DFT results

## amorphous Ga-Zn oxide (Ga:Zn = 1:5), O atom (bonded to 1 Ga and 2 Zn; 3.68 Å from the defect) at an O vacancy with one H 2.5 Å away (charge -1; as H on metal; the missing O was bonded to 1 Ga and 3 Zn; the metals nearest to the vacant site are Ga at 1.6 Å, Zn at 1.6 Å, Zn at 1.7 Å, Zn at 2.5 Å and Ga at 3.2 Å)
r2SCAN results
remark: such values missed their lab check; a learned potential made the glass; metals trap two of the electrons, and in HSE06 such forms are almost never as stable as charge +1
quadrupole coupling C_Q of ¹⁷O: 5.25 MHz
field-gradient asymmetry η: 0.65

## wurtzite gallium mononitride (P63mc), K-on-Ga substitution, charge 0, spin 1, about Cs symmetry, nucleus: Ga with 4 N at 1.94 to 2.00 Å, 4.95 Å from the atom with the most spin
PBEsol on HSE06 geometries results
quadrupole coupling eQVzz/h of ⁶⁹Ga: 9.58 MHz
net spin on the atom (in its Voronoi cell): -0.001 electrons